DFT results

1. interstitial hydrogen near the SiO$_{2}$/Ge(001) heterointerface, 5.6 Å from interface 2 in a-SiO$_{2}$, bonded to 1 O for q = +1 and to 1 Si for q = -1: DFT-HSE06 (remark: one site in one model; this method missed its lab check) a$_{iso}$ (1H, atom with the most spin, q = 0) 1466.5 MHz
2. H_i near the HfO$_{2}$/GaN(0001) interface, depth 2.4 Å in GaN from interface 2 (N-polar (000$\bar{1}$) GaN/HfO$_{2}$), q = +1: bonded to 1 N, q = -1: bonded to 3 Ga: DFT-HSE06 (remark: one site in one model; this method missed its lab check) a$_{iso}$ (1H, atom with the most spin, q = 0) 1096.8 MHz